Calculated properties

Q: What does dielectric-dependent PBE0 give for the interface between a-MgO and silicon (remark: a learned potential made the glass; this method failed its lab check)?
A: The computed insulator band gap is 5.660 eV.

Q: What does dielectric-dependent PBE0 give for the interface between a-Zr0.6Si0.4O1.22N0.52 and 4H-SiC (remark: a learned potential made the glass)?
A: The computed insulator band gap is 4.945 eV.

Q: What does dielectric-dependent PBE0 give for amorphous LaYO3 on InGaAs2 (remark: a learned potential made the glass; this method failed its lab check)?
A: The computed insulator band gap is 5.386 eV.

Q: What does dielectric-dependent PBE0 give for the interface between a-Hf0.9Nd0.1O1.95 and 4H-SiC (remark: a learned potential made the glass; 4f levels left out)?
A: The computed insulator band gap is 6.124 eV.